First-principles data

- hydroxylated α-Al2O3(0001) surface with 15.3 bridging OH groups per nm², band of the Al-O stretch of OH bonded to two Al and Hf (one mode per cell) at the reacting site before the step O-H* + O-Hf(OH)3* → (O)2Hf(OH)2* + H2O (earlier: HfCl4 binds at O-H and loses Cl as HCl, then H2O replaces the grafted group's Cl with OH, releasing HCl (three times)), lateral cell size 1.4 nm²: rev-vdW-DF2 (remark: not checked against measurements; less sure, as it couples to atoms that were held) IR band intensity per simulation cell (electric field along the surface normal) 1.5 km/mol
- N on O's site with added H near the interface of amorphous Al2O3 on β-Ga2O3(-201), site 3.3 Å deep in the β-Ga2O3 layer from interface 1: TASK (remark: one site in one model; a metastable level in HSE06; the passivant doesn't stay bonded at the defect; the same calculation in HSE06 missed its lab check) ε(+2/+1) − E_VBM(β-Ga2O3) 0.58 eV
- wurtzite AlN (P63mc), Li–H complex (Li_Al–H_i), charge +1, spin 1, about Cs symmetry, nucleus: N with 4 Al at 1.88 to 1.90 Å, 2.92 Å from the atom with the most spin, mean of 2 alike: HSE06 hybrid DFT (remark: the ground state is unsure) ¹⁴N A-tensor eigenvalue of smallest magnitude 0.02 MHz, ¹⁴N principal hyperfine coupling constant (middle by magnitude) 0.03 MHz, ¹⁴N HFC tensor principal value of greatest magnitude 3.34 MHz, core-polarization correction to the ¹⁴N Fermi-contact hyperfine coupling -1.01 MHz
- reaction Si(CH3)3(OCH(CH2N(CH3)2)(CH3))* → Si(CH3)2(OCH(CH2N(CH3)2)(CH3))* + CH3* on Ni(111): rev-vdW-DF2 (remark: not checked against measurements) ΔE of reaction with adsorbates at infinite separation -0.49 eV